- monoclinic HfO₂, scandium–silicon defect pair (Sc_Hf–Si_Hf), charge 0, spin 1/2, about C1 symmetry, nucleus: Hf with 7 O at 2.03 to 2.25 Å, 2.21 Å from the atom with the most spin: r2SCAN on HSE06 geometries (remark: a lower, rearranged state exists; the isotropic part lacks core polarization) isotropic hyperfine coupling constant of ¹⁷⁷Hf -19.8 MHz, ¹⁷⁷Hf anisotropic hyperfine parameter b (A∥ = a + 2b) -0.64 MHz